Q: What does DFT (r2SCAN) give for As replacing Si (AsSi) (site 3 of 4) in ZrPt3Si4 (Pm, no. 6) (1 in 16)?
A: The energy of substitution is 0.16 eV.

Task: estimate the DFT (PBE) result for P replacing As (PAs) (site 4 of 6) in In5AlAs6 (P1, no. 1) (1 in 12).
Answer: energy of substitution -0.01 eV

Task: estimate the PET-OMAD-S (machine-learned potential) result for Cd replacing In (CdIn) (site 2 of 2) in InGa2N3 (P3m1, no. 156) (1 in 6).
Answer: energy of substitution 1.71 eV

Task: estimate the DFT (PBE) result for Sn substituting for Ga in In3GaBr3 (Pm-3m) (1 in 4).
Answer: energy of substitution -0.51 eV

Task: estimate the TPSS result for Bi substituting for Te (site 1 of 2) in SnGe2SeTe2 (Cm) (1 in 8) (remark: doubtful: it includes the strain energy of another functional's geometry).
Answer: energy of substitution 1.02 eV

Q: What does DFT (PBE) give for Ag substituting for Pt in PtHg2GaPb2 (R-3m) (1 in 4)?
A: The energy of substitution is 0.71 eV.

Task: estimate the DFT (r2SCAN) result for Al replacing Hg (AlHg) in HgZnSTe (R3m, no. 160) (1 in 7) (remark: doubtful).
Answer: energy of substitution -1.22 eV

Task: estimate the SevenNet-0+D3(BJ) (machine-learned potential) result for As replacing Se (AsSe) in WSeTe (P6_3mc, no. 186) (1 in 8).
Answer: energy of substitution 0.81 eV

Q: What does DFT (PBE) give for Mn replacing Ta (MnTa) in HfTa2C3 (P-3m1, no. 164) (1 in 8)?
A: The energy of substitution is 2.70 eV.

Task: estimate the SevenNet-l3i5 (machine-learned potential) result for Bi replacing Te (BiTe) in WMoS2Te2 (P-6m2, no. 187) (1 in 8) (remark: doubtful: it includes the strain energy of another functional's geometry).
Answer: energy of substitution 1.02 eV

Task: estimate the SevenNet-l3i5 (machine-learned potential) result for Ge replacing As (GeAs) in Al2SbAs (P-4m2, no. 115) (1 in 8).
Answer: energy of substitution 0.80 eV

Q: What does PET-OMat-S+D3(BJ) (machine-learned potential) give for Sn replacing In (SnIn) (next to 1 In and 3 Se) in In2TeSe (P6_3mc, no. 186) (1 in 16)?
A: The energy of substitution is 0.75 eV.

Task: estimate the SevenNet-l3i5 (machine-learned potential) result for Ta replacing Zr (TaZr) (6-fold site) in Ba2Zr7O16 (R-3, no. 148) (1 in 7).
Answer: energy of substitution 1.69 eV

Q: What does DFT-LDA give for Bi replacing Te (BiTe) (site 1 of 3) in PtSeTe (Cm, no. 8) (1 in 9) (remark: doubtful: it includes the strain energy of another functional's geometry)?
A: The energy of substitution is 0.18 eV.

Task: estimate the PET-MAD-S 1.6 (machine-learned potential) result for Zn substituting for Si in A15 Mo3Si (Pm-3n) (1 in 8).
Answer: energy of substitution 1.09 eV

Task: estimate the DFT (r2SCAN) result for Cd replacing Zn (CdZn) in defect chalcopyrite zinc thiogallate (1 in 5).
Answer: energy of substitution 0.42 eV

Task: estimate the PET-OMat-S (machine-learned potential) result for Ga replacing Al (GaAl) in IrCuAl4 (I422, no. 97) (1 in 16).
Answer: energy of substitution 0.30 eV

Task: estimate the DFT (PBE) result for Sc substituting for Zr in BaZrO3 (I4/mcm) (1 in 6).
Answer: energy of substitution 2.39 eV

Task: estimate the DFT (r2SCAN) result for Nb replacing Zr (NbZr) in tetragonal zirconia (1 in 8).
Answer: energy of substitution 3.32 eV

Q: What does DFT (PBEsol) give for C replacing N (CN) in rock-salt hafnium nitride (Fm-3m, no. 225) (1 in 16)?
A: The energy of substitution is 1.31 eV.

Q: What does DFT (PBEsol) give for Ge replacing Ga (GeGa) (site 5 of 5) in InGa5P2As4 (P3m1, no. 156) (1 in 15)?
A: The energy of substitution is 1.20 eV.

Task: estimate the DFT-LDA result for Sn replacing Y (SnY) (site 1 of 2) in Y3InN4 (R-3m, no. 166) (1 in 12) (remark: doubtful: it includes the strain energy of another functional's geometry).
Answer: energy of substitution 4.61 eV

Task: estimate the DFT-LDA result for Fe replacing Ti (FeTi) (site 2 of 2) in 6H-barium titanate (1 in 6) (remark: doubtful: it includes the strain energy of another functional's geometry).
Answer: energy of substitution 6.70 eV

Q: What does DFT (PBE) give for La replacing Rb (LaRb) in RbCu4S3 (P4/mmm, no. 123) (1 in 4)?
A: The energy of substitution is -1.44 eV.

Task: estimate the PBE+D3(BJ) result for Cd replacing Al (CdAl) in chalcopyrite copper aluminum ditelluride (1 in 8).
Answer: energy of substitution 0.51 eV

Task: estimate the r2SCAN+rVV10 result for Au replacing Ni (AuNi) in NiFeSb (R3m, no. 160) (1 in 8) (remark: doubtful: it includes the strain energy of another functional's geometry).
Answer: energy of substitution 1.13 eV

Task: estimate the r2SCAN+rVV10 result for Cl substituting for Se (site 4 of 4) in TaWSe4 (P-3m1) (1 in 24) (remark: doubtful: it includes the strain energy of another functional's geometry).
Answer: energy of substitution -0.99 eV

Q: What does DFT (PBE) give for Hg replacing In (HgIn) in InGaAl3N5 (R3m, no. 160) (1 in 4)?
A: The energy of substitution is 2.92 eV.

Q: What does r2SCAN+rVV10 give for Cl replacing S (ClS) (site 1 of 2) in 3R-tungsten disulfide (R3m, no. 160) (1 in 32)?
A: The energy of substitution is 1.70 eV.

Task: estimate the PET-OMAD-S (machine-learned potential) result for Pb replacing Sn (PbSn) (12-fold site) in quasi-skutterudite Ca3Rh4Sn13 (1 in 26).
Answer: energy of substitution 0.05 eV

Q: What does SevenNet-0 (machine-learned potential) give for Ce substituting for In (site 2 of 2) in bixbyite In2O3 (Ia-3) (1 in 16)?
A: The energy of substitution is -4.44 eV.

Q: What does PBE+D3(BJ) give for Sb replacing S (SbS) (site 3 of 3) in Hf2ZrS3Se3 (P3m1, no. 156) (1 in 12)?
A: The energy of substitution is 3.16 eV.